Computed values

NbSi₂ (niobium disilicide) (space group P6₂22), C40 structure, in shear on (11-20) along [0001], other stresses relaxed by r2SCAN => lowest phonon frequency (of the zone-centre optical modes, negative if imaginary, at 14% shear strain) 3.67 THz, lowest phonon frequency (of the zone-centre optical modes, negative if imaginary, at 17.5% shear strain) 3.29 THz
initially bare InP(110), after adsorbing 1.4 Br per nm², reaction 1/2 Br2(g) → Br(surface), 1.47 nm² cell by (RPA+rSE)@PBEsol//r²SCAN+rVV10 (remark: r2SCAN+rVV10 missed its lab check on metals) => mean reaction energy (from zero up to this coverage) -1.40 eV
TaSi₂ (tantalum disilicide) (space group P6₂22), vacancy-mediated migration of zirconium, on Ta's site, paired with a vacancy of Ta by optB86b-vdW on r²SCAN geometries (remark: the same calculation in r2SCAN missed its lab check; an upper bound) => activation energy of diffusion at a fixed vacancy concentration 5.37 eV
Si substituting for Al at the coincidence interface of Al-terminated θ-CuAl2(001) with Ti(0001), substituting on the most open Al site, one solute atom per 1.08 nm², matched at 3:15 surface cells, rotated by 15°, Ti strained by 0.1% and -3.6% by r2SCAN (remark: not checked against measurements; an idealized interface, with no sites tried inside the Ti; the partner has distorted; may depend strongly on the coverage; the host has moments that may be an artifact; the interface was relaxed in a higher electronic state; the solute relaxes over 1 Å off that site) => segregation energy from a substitutional site in bulk CuAl2 (negative if bound) -0.60 eV